Calculated properties

- gaseous CH2C≡CH, name: propargyl radical: B2GP-PLYP-D3(BJ)//ωB97X-D3(BJ) (remark: not checked against measurements; spin-contaminated) anion vertical electron detachment energy (VEDE) 1.49 eV
- gaseous BCl3(NHMe2), name: trichloro(dimethylamine)boron: B2GP-PLYP-D3(BJ)//ωB97X-D3(BJ) (remark: not checked against measurements; the ion is at best metastable) VDE (fragmented anion, loosely held together) 1.93 eV
- gaseous IrCl3Br, name: bromotrichloroiridium: ωB97M-V//ωB97X-D3(BJ) (remark: not checked against measurements) anion vertical electron detachment energy (VEDE) 4.91 eV
- gaseous ZrF4(NHMe2), name: (dimethylamine)tetrafluorozirconium: r2SCAN-D4//ωB97X-D3(BJ) (remark: not checked against measurements; the ion is at best metastable) anion vertical electron detachment energy (VEDE) 0.97 eV
- gaseous CoO2, name: cobalt dioxide: B2GP-PLYP-D3(BJ)//ωB97X-D3(BJ) (remark: not checked against measurements; the double hybrid and the other functionals disagree; lacks the spin-orbit correction) anion vertical electron detachment energy (VEDE) 4.07 eV
- gaseous Zr(NEt2), name: (diethylamido)zirconium: CCSD(T)//ωB97X-D3(BJ) (remark: not checked against measurements) anion vertical electron detachment energy (VEDE) 0.49 eV
- gaseous Ru(C2H4)(CO), name: carbonyl(ethylene)ruthenium: CCSD(T)//ωB97X-D3(BJ) (remark: not checked against measurements) anion vertical electron detachment energy (VEDE) 1.69 eV
- gaseous MoSCl3, name: trichlorosulfidomolybdenum: B2GP-PLYP-D3(BJ)//ωB97X-D3(BJ) (remark: not checked against measurements; spin-contaminated) anion vertical electron detachment energy (VEDE) 3.25 eV